Calculated properties

| formula | system | functional | remark | ¹¹⁵In nuclear quadrupole coupling constant (C_Q) [MHz] |
|---|---|---|---|---|
| amorphous In-Ga-Zn oxide (In:Ga:Zn = 10:1:1) | In atom (bonded to 5 O; 3.69 Å from the defect) at interstitial H (charge +1; as a hydroxyl; nearest metals In at 2.6 Å, In at 2.6 Å, In at 3.0 Å, In at 3.1 Å and In at 3.2 Å) | LAK on r2SCAN geometries | such values missed their lab check, which had only other elements; a learned potential made the glass; includes a lasting rearrangement of the glass | 298 |